DFT results

Formula  Space group  Case  Theory  Result
W3Mo2Si10  I4/mmm  Sb substituting for Si (site 2 of 5), 2.5% Sb  PBEsol  density of states N(E) averaged over approximately E_F ± 0.4 eV 0.141 states/eV per atom
BaCuIrNi  R3m, rhombohedral  -  LDA  density of states N(E) averaged over approximately E_F ± 0.2 eV 0.657 states/eV per atom; Fermi-surface average of v_F 2.599 10⁵ m/s